Computed values

At the AM05 level, MgTl2P2 (P63/mmc) shows a volume of 24 Å³/atom.
According to r²SCAN0, KGdSeS (P2/m, #10) has a net spin moment of 1.8 μB/atom.
At the r2SCAN level, RbVN2 (Fd-3m, #227) (on the lattice of CsVN2) shows an electron effective mass m* of 0.25 mₑ.
At the MACE-MPA-0 (machine-learned potential) level, MoSi3C4 (Fmm2, #42) (Aem2 order) shows an energy difference ΔE with respect to the Pmm2 ordered configuration of 81.83 meV per atom.
According to PBEsol, LiMnC2O6 (R-3, #148) has a volume of 9 Å³/atom.
According to PET-MAD-S 1.6+D3(BJ) (machine-learned potential), Ag2ZnSiSeTe3 (Cm, #8) has a Voigt–Reuss–Hill shear modulus of 16.91 GPa, a VRH-averaged elastic modulus E of 45.59 GPa, a ν_VRH of 0.348, a polycrystalline longitudinal sound velocity of 3.551 km s⁻¹, a v_t (polycrystal) of 1.715 km s⁻¹ and a Debye temperature from elastic wave velocities of 189.4 K.
According to r2SCAN, TaNbCo3Al3 (P4mm, #99) (+2% biaxial strain in the (001) plane, other dimensions held) has an E_strained − E_unstrained of 12.27 meV per atom and an average in-plane stress (σ_xx + σ_yy)/2 (tensile > 0) of 7.013 GPa.
At the PBEsol level, UPtGa (P-62m, #189) shows a ρ of 14.86 g/cm³, a nearest-neighbor distance averaged over all atoms of 2.733 Å, a lattice parameter a of 6.898 Å, a c of 4.091 Å and an average nearest-neighbor distance at the 9-coordinate Pt site of 2.795 Å. In the lab, it shows a = 7.057 Å (Fe2P type).
At the PBEsol level, Mo3Rh (Pm-3n, #223) (-0.75% biaxial strain in the (110) plane) shows an electronic density of states near the Fermi level (within about 0.2 eV) of 1.252 states/eV per atom, an E_strained − E_unstrained of 2.355 meV per atom and an average in-plane stress (σ_xx + σ_yy)/2 (tensile > 0) of -3.187 GPa.
According to vdW-DF-cx, VSe5 (Cmcm, #63) (no spin) (remark: doubtful: it includes the strain energy of another functional's geometry) has an energy difference E − E_FM (reference initialized as FM) of 82.70 meV per V atom.
At the LDA level, In2SeS (P21/m, #11) shows an orientationally averaged effective hole mass (harmonic average) of 0.150 mₑ.
At the HSE06 level, Pt2SeS (P4/mmm, #123) (remark: doubtful: it includes the strain energy of another functional's geometry) shows a formation energy of 0.0 eV atom⁻¹.